Computed values

Task: estimate the PBEsol result for GaAlAs2 in P3m1 (remark: without LO-TO splitting).
Answer: top optical phonon 354 cm-1

Q: What does MACE-MPA-0 (machine-learned potential) give for LaGa6 in Pm-3m?
A: The volume is 29.5 Å³/atom.